Computed values

Compound, Space group, Case, Theory, Remark, Result
Pt2Pd4Si3, Amm2, "Au substituting for Pd (site 1 of 3), 1 in 16", LAK, doubtful: it includes the strain energy of another functional's geometry, ΔE_sub 1.20 eV
HfZr, -, "slab model of the (11-20) surface, roughly 8 Å in thickness, outermost Hf sites occupied by Mg", LDA, -, electronic density of states near the Fermi level (within about 0.2 eV) 1.169 states/eV per atom
HfZrO4, #115, "neutral Zr vacancy, 48-atom cell, chemical potentials of the pure elements", vdW-DF-C09, doubtful: it includes the strain energy of another functional's geometry, formation energy E_f 16.85 eV
Mg2SnSiO6, #146, -, r²SCAN+D3(BJ), -, calculated largest energy gap near the Fermi level 4.273 eV; calculated energy gap between occupied and unoccupied states 4.273 eV
HfCoSi, F-43m, -, PET-OMat-S (machine-learned potential), -, Voigt–Reuss–Hill shear modulus 56.60 GPa; VRH-averaged elastic modulus E 150.1 GPa; elastic stiffness c11 229.5 GPa; elastic stiffness c12 101.3 GPa; elastic stiffness c44 52.10 GPa; Poisson's ratio νH in the Hill approximation 0.326
Al5GaN6, #12, -, GGA-PBEsol, -, average distance d_avg from Al to the 6 nearest atoms 2.032 Å
Sn3PbO4, -, "neutral Sn vacancy (site 1 of 2) in a sheet, 32-atom host supercell", r²SCAN+rVV10, doubtful, valence band maximum below the vacuum level 5.69 eV
ZrTi2C, #194, "P replacing C, 25% P doping", GGA-PBE, -, electronic density of states near the Fermi level (within about 0.4 eV) 0.897 states/eV per atom
MgZn5O6(10-10) surface, #157, 4.9 Å thin film, GGA-PBEsol, -, E_surf 1.09 J m⁻²
In3GaAlSb5(11-20) surface, #160, 9.0 Å thin film, GGA-PBE, -, valence band maximum below the vacuum level 4.63 eV
Ga2Al3As5, #8, "Ge replacing Ga (site 1 of 2), 1-in-6 replacement", LDA, -, calculated largest energy gap near the Fermi level 0.341 eV; calculated energy gap between occupied and unoccupied states 0.000 eV
beta-Li5AlO4(010) surface, -, 9.6 Å thin film, PBE0@PBE, -, valence band maximum below the vacuum level 6.51 eV